{"compound": "Cs2MgCdBi2", "space_group": "P-4m2, #115", "method": "r2SCAN", "lattice constant a [Å]": 5.039, "lattice constant c [Å]": 9.182}
{"compound": "monoclinic strontium orthosilicate", "system": "substitutional niobium on the silicon site, 1/4 substitution", "method": "HSE06", "lattice constant a [Å]": 5.724, "lattice constant b [Å]": 7.162, "lattice constant c [Å]": 11.49, "mean distance from the doped site to its 4 nearest neighbours [Å]": 1.894, "change in volume per atom [%]": 4.429}
{"compound": "CuIn4AlO8", "space_group": "F-43m, #216", "method": "r2SCAN", "lattice constant a [Å]": 8.871}
{"compound": "La4Cu8As5P", "space_group": "C2", "method": "r2SCAN", "remark": "doubtful: the cells may differ in a second way, such as a distortion that only some of them made, so their differences needn't come from the stated change", "lattice constant a [Å]": 5.861, "mean distance from P to its 4 nearest neighbours [Å]": 2.493, "mean distance from As to its 4 nearest neighbours [Å]": 2.488}
{"compound": "LaAuSn", "space_group": "F-43m, #216", "method": "r2SCAN", "lattice constant a [Å]": 6.968, "density [g/cm³]": 8.924, "mean distance to the nearest neighbour [Å]": 3.017, "shortest distance between two atoms [Å]": 3.017}
{"compound": "stannite BeCu2SnS4", "system": "substitutional chlorine on the sulfur site, 1/16 substitution", "method": "r2SCAN", "lattice constant a [Å]": 5.293, "lattice constant c [Å]": 10.66, "mean distance from the doped site to its 4 nearest neighbours [Å]": 2.603, "change in volume per atom [%]": 1.930}
{"compound": "NiIn2Te4", "space_group": "I-4", "system": "Fe substituting for Ni, 1 in 5", "method": "r2SCAN", "lattice constant a [Å]": 6.139, "lattice constant c [Å]": 12.43, "mean distance from the doped site to its 4 nearest neighbours [Å]": 2.645, "change in volume per atom [%]": 4.299}
{"compound": "Cu2CdSiS4", "space_group": "Pmn21", "system": "Zr substituting for Cu, 12.5% Zr", "method": "r2SCAN", "lattice constant a [Å]": 7.787, "lattice constant b [Å]": 6.497, "lattice constant c [Å]": 6.208, "mean distance from the doped site to its 4 nearest neighbours [Å]": 2.600, "change in volume per atom [%]": 2.642}
{"compound": "Ba12Sr3P2Te13", "space_group": "Fmm2", "system": "close pair", "method": "r2SCAN", "lattice constant a [Å]": 6.965, "lattice constant b [Å]": 20.85, "lattice constant c [Å]": 34.62, "shortest distance between the two P atoms [Å]": 4.761}
{"compound": "TiIr6Rh", "space_group": "Fm-3m, #225", "method": "r2SCAN", "lattice constant a [Å]": 7.684}
{"compound": "La4GeAs2", "space_group": "I-42d, #122", "system": "substitutional indium on the germanium site, 1/4 substitution", "method": "r2SCAN", "lattice constant a [Å]": 9.342, "lattice constant c [Å]": 9.295, "mean distance from the doped site to its 8 nearest neighbours [Å]": 3.317, "change in volume per atom [%]": 1.473}
{"compound": "Pt3AgCu2Al2", "space_group": "Pmmm, #47", "system": "substitutional palladium on the copper site, 1/8 substitution", "method": "r2SCAN", "lattice constant a [Å]": 3.913, "lattice constant b [Å]": 4.011, "lattice constant c [Å]": 7.217, "mean distance from the doped site to its 12 nearest neighbours [Å]": 2.743, "change in volume per atom [%]": 0.758}